Computed values

| crystal | space group | case | method | remark | magnetization M [μ_B/atom] | experimental value |
|---|---|---|---|---|---|---|
| MnCo2Al | Fm-3m | +0.75% biaxial strain in the (001) plane | DFT (LDA) | - | 1.00 | unstrained MnCo2Al (Fm-3m): saturation moment per atom = 1 μB |
| MoAu5 | P2/m, monoclinic | ε_biax = +1.6% in the (001) plane, all other strains zero | DFT (r2SCAN) | - | 0.00 | - |
| CoNi4Al5 | P3m1, trigonal | - | hybrid DFT (HSE06) | - | 0.27 | - |
| CoIn2Ni2 | I4mm, tetragonal | - | DFT (r2SCAN) | - | 0.39 | - |
| Fe5Al3 | Im-3m, cubic | - | DFT (LDA) | - | 0.51 | - |
| Sr3RuO6 | C2/m, monoclinic | -1.5% axial strain in the [100] direction | WC | - | 0.20 | - |
| double perovskite Sr2NiWO6 | I4/m, tetragonal | - | LDA+U | - | 0.20 | - |
| MnTiVO4 | Cm, monoclinic | under biaxial strain of +1.6% in the (010) plane | DFT-PBEsol | - | 0.39 | - |
| TiNi4 | R-3m | - | DFT (LDA) | doubtful | 0.25 | - |
| Rb2KRuF6 | Fm-3m | - | WC | - | 0.10 | - |
| CuMn2InS4 | I-42m, tetragonal | - | MS-PBEl | - | 0.00 | - |
| MnFe4Co4Ni | P4mm, tetragonal | -1.5% axial strain in the [110] direction | GAM | - | 2.10 | - |